Formula & Symmetry & System & Method & Remark & Result \\
\hline
BaPt$_{3}$ & R$\bar{3}$m & - & r²SCAN+SOC & - & DOS within ~0.2 eV of E$_{F}$ 0.526 states/eV per atom \\
VMo2TaS8 & P-6m2 & - & BEEF-vdW & - & DOS within ~0.4 eV of E$_{F}$ 0.292 states/eV per atom; electron spin polarization in an energy window around E$_{F}$ -19.35 %; largest atomic spin magnetic moment 0.907 Bohr magnetons \\
Pd$_{2}$GeO$_{6}$ & - & N-for-O substitution (NO) (next to 2 Ge and 1 Pd) in a sheet, 1 out of 30 & r2SCAN & - & theoretical maximum gap around the Fermi energy 1.695 eV; theoretical ε(lowest unoccupied) − ε(highest occupied) 1.695 eV \\
MgCd$_{2}$S$_{3}$ & P3m1 & neutral vacant Cd site (VCd) (site 1 of 2), simulation box of 24 atoms & r2SCAN & - & total magnetic moment per cell 1.997 Bohr magnetons; largest atomic spin magnetic moment 0.382 Bohr magnetons \\
GaAl4PAs4 & Imm2 & (100) surface, 8.0 Å film & HLE17 & - & valence band maximum below the vacuum level 6.71 eV \\
SrMg2PtSi & I4mm & - & LDA & - & DOS within ~0.4 eV of E$_{F}$ 0.433 states/eV per atom \\
Mn5Si3-type Y$_{5}$Si$_{3}$ & - & Ni-for-Si substitution (NiSi), 1 out of 12 & r2SCAN & - & a-axis length 8.428 angstrom; c 6.409 angstrom; doped-site bond distance d$_{avg}$, averaged over the 11 nearest neighbours 3.177 angstrom; change in average atomic volume -0.254 % \\
Pd$_{3}$Sb$_{2}$ & Ibam & neutral vacant Sb site (VSb), simulation box of 30 atoms & r2SCAN & - & mean radial displacement of the defect's first coordination shell (positive outward) 0.005 angstrom; greatest distance moved by any host atom 0.174 angstrom \\
CuSn$_{4}$ & P4/nbm & - & PET-OMat-S (machine-learned potential) & without LO-TO splitting & highest Γ-point phonon frequency 145 cm-1 \\
Mn$_{8}$Co & I4/mmm & - & MEAM (force field) & not the ground state; without LO-TO splitting & highest Γ-point phonon frequency 215 cm-1 \\
In$_{4}$GaBAs$_{6}$ & P1 & - & HSE06 & - & theoretical maximum gap around the Fermi energy 0.324 eV; theoretical ε(lowest unoccupied) − ε(highest occupied) 0.324 eV \\
Ba2InO3F & P4/nmm & (100) surface, 6.2 Å film & PBEsol & - & electron affinity (EA) 2.63 eV \\
PtAgCu$_{3}$ & I4mm & neutral H in an interstitial position ($\mathrm{H_{i}}$), 25-site supercell, all Δμ = 0 relative to the elemental phases & PBEsol & - & formation energy E$_{f}$ 0.12 eV \\
Hf$_{3}$Ti$_{2}$Sb$_{3}$ & P6$_{3}$/mcm & - & HSE06 & - & DOS within ~0.4 eV of E$_{F}$ 0.627 states/eV per atom \\
HfTaFe$_{4}$ & F$\bar{4}$3m & neutral vacant Ta site (VTa), simulation box of 24 atoms & mBEEF & - & DOS within ~0.4 eV of E$_{F}$ 0.668 states/eV per atom; electron spin polarization in an energy window around E$_{F}$ -16.75 %; largest atomic spin magnetic moment 2.394 Bohr magnetons \\
Ni4InSn6 & I-42m & - & HSE06 & - & theoretical electronic band gap 0.00 eV \\